Q: What does DFT-PBE give for Bi substituting for Te (BiTe) in HgTeWO₆ (P-42₁m) (1 out of 4)?
A: The calculated largest eigenvalue gap in the neighborhood of the Fermi level is 2.211 eV and the calculated gap between the highest occupied and lowest unoccupied levels is 0.000 eV.

Q: What does PET-OMAD-S (machine-learned potential) give for Au₃CuBi₂In₂Sn (P3m1)?
A: The average volume per atom is 23.9 Å³ per atom.

Task: estimate the revPBE result for neutral antisite Cd on the Zn sublattice (CdZn) (site 2 of 4) in CdZn₂O₃ (Cm) (supercell size: 36 atoms).
Answer: calculated largest eigenvalue gap in the neighborhood of the Fermi level 0.435 eV and calculated gap between the highest occupied and lowest unoccupied levels 0.435 eV

Q: What does DFT-PBE give for Ba₂HfZrS₃O₃ (Cmmm)?
A: The average volume per atom is 20.4 Å³ per atom.

Task: estimate the PBE+D3 result for Ga₄AlSb₅(11-20) (R3m) (film 8.7 angstroms in thickness).
Answer: electron affinity 3.77 eV

Q: What does DFT-PBE give for Cd substituting for Sn (CdSn) (3-fold site) in Sn₄As₃ (R-3m) (1 out of 16)?
A: The substitutional energy is 0.21 eV.

In experiments on SiO2 (P3221), the formation enthalpy is -910.94 kJ/mol, or -3.1471 eV/atom (alpha, 298 K).
Q: What does DFT-PBE give for low quartz (SiO₂) (remark: doubtful: it includes the strain energy of another functional's geometry)?
A: The heat of formation is -2.68 eV atom⁻¹.

Q: What does HSE06@PBE give for N substituting for O (NO) (site 5 of 6) in La₃YO₆ (Cm) (N doping level: 8.33%)?
A: The calculated largest eigenvalue gap in the neighborhood of the Fermi level is 3.311 eV, the calculated gap between the highest occupied and lowest unoccupied levels is 1.593 eV, the net spin magnetic moment per cell is 1 μB and the highest spin magnetic moment among all atomic sites is 0.238 μB.

Task: estimate the PET-OMat-S+D3(BJ) (machine-learned potential) result for the (100) surface of CdHgS2 (Pca21) (10.8 Å film).
Answer: surface energy γ 0.41 J m-2

Q: What does MACE-MPA-0 (machine-learned potential) give for AlGa3O6 (R3)?
A: The average volume per atom is 10.2 Å³ per atom.

Q: What does DFT-PBEsol give for BaFe₂P₂ (I4/mmm)?
A: The density of electronic states g(E) within roughly 0.2 eV on either side of the Fermi level is 0.494 states/eV per atom.

Q: What does r²SCAN+D3(BJ) give for neutral antisite Bi on the Ga sublattice (BiGa) in BiGaO₃ (R3c) (relative to the pure elements, supercell of 30 atoms)?
A: The E_f is 4.55 eV.

Task: estimate the DFT-r2SCAN result for a neutral vacancy on the S sublattice (VS) (site 3 of 5) in a sheet of W₂MoS₅Se (supercell size: 27 atoms) (remark: doubtful).
Answer: electron affinity 4.85 eV

Task: estimate the DFT-PBE result for a 2D sheet of Ta₃CrSe₈.
Answer: net spin moment 0.13 μB/atom

Q: What does DFT-PBE give for In₂Bi(10-10) (P6₃/mmc) (film 9.5 angstroms in thickness)?
A: The average distance from each atom to its closest neighbor is 3.133 Å, the film thickness measured between the outermost atomic centers is 7.868 Å and the shortest interatomic distance is 2.960 Å.

In experiments on Al0.4Ga0.6Sb (alloy, F-43m), the band gap is 1.16 eV (300 K, cast ingot, p-type 8.6e17 to 2.8e18 cm-3, optical).
Q: What does DFT-PBEsol give for the (100) surface of Ga3Al2Sb5 (Imm2) (4.3 Å film)?
A: The calculated electronic band gap is 1.10 eV.

Measurements on bulk SrO (NaCl type, Fm-3m) find a smallest direct gap of 5.79 eV (single crystal, 2 K, direct gap at X point).
Q: What does DFT-HSE06 give for rock-salt SrO(001) (Fm-3m) (film 7.8 angstroms in thickness)?
A: The calculated smallest direct gap is 3.345 eV.

Task: estimate the MACE-MPA-0 (machine-learned potential) result for GaB₃As₄ (P-43m).
Answer: enthalpy of mixing ΔH_mix from the F-43m end members BAs and GaAs 194.4 meV/atom

Q: What does DFT-r2SCAN give for BSb(110) (F-43m) (film 7.4 angstroms in thickness)?
A: The electron affinity is 4.54 eV.

As measured, bulk InP (F-43m) has a band gap of 1.35 eV (300 K).
Task: estimate the HSE06@PBE result for InP(110) (film 6.3 angstroms in thickness).
Answer: calculated electronic band gap 1.33 eV

Task: estimate the DFT-r2SCAN result for a 2D sheet of PdBr₂ (R-3m) (2-layer slab).
Answer: calculated electronic band gap 0.00 eV

Experiment gives bulk GeO2 (hexagonal, quartz type, P3121) a band gap of 6.6 eV.
Q: What does HSE06@PBE give for alpha-quartz GeO₂(0001) (film 5.7 angstroms in thickness)?
A: The calculated smallest direct gap is 3.897 eV.

Task: estimate the DFT-PBEsol result for Sc₆Ga₂BAl₃N₁₂ (P31m).
Answer: average volume per atom 12.0 Å³ per atom

Q: What does DFT (LDA) give for SnGe (Imm2)?
A: The average volume per atom is 27.2 Å³ per atom.

Task: estimate the SevenNet-0+D3(BJ) (machine-learned potential) result for CdInAlO₄ (R3m).
Answer: C44 18.79 GPa, ν_H 0.404, polycrystalline longitudinal sound velocity 5.697 km s⁻¹, aggregate shear-wave velocity V_S 2.287 km s⁻¹ and Θ_D (elastic) 332.4 K

Task: estimate the PET-OMat-S (machine-learned potential) result for HfVB₂(110) (Pmn2₁) (film 8.2 angstroms in thickness).
Answer: surface energy γ 2.97 J m-2

Task: estimate the r²SCAN+rVV10 result for a 2D sheet of ThTe₂I₂ (C2/m) (2-layer slab).
Answer: electron affinity 4.29 eV

Task: estimate the DFT-PBEsol result for Li₄PH (I4₁/a).
Answer: calculated density 1.185 g/cc, average distance from each atom to its closest neighbor 1.971 Å, length of lattice vector a 5.270 Å, lattice parameter c 12.06 Å and mean bond length at the P site for 8-fold coordination 2.465 Å

Task: estimate the DFT-PBE result for a neutral Al vacancy in α-Al2O3 (R-3c) (40-atom cell).
Answer: net spin magnetic moment per cell 3 μB and highest spin magnetic moment among all atomic sites 0.381 μB

Task: estimate the DFT-PBEsol result for Cd₂AsBr(11-20) (P3m1) (film 9.0 angstroms in thickness) (remark: doubtful: it includes the strain energy of another functional's geometry).
Answer: surface energy γ 0.22 J m-2

Task: estimate the HSE03 result for a 2D sheet of InSbSeTe₂ (R3m) (1L) (remark: doubtful).
Answer: electron affinity 4.15 eV

Q: What does DFT-r2SCAN give for a neutral vacancy on the Pt sublattice (VPt) in L12 Pt₃Pb (supercell size: 32 atoms)?
A: The density of electronic states g(E) within roughly 0.4 eV on either side of the Fermi level is 0.298 states/eV per atom.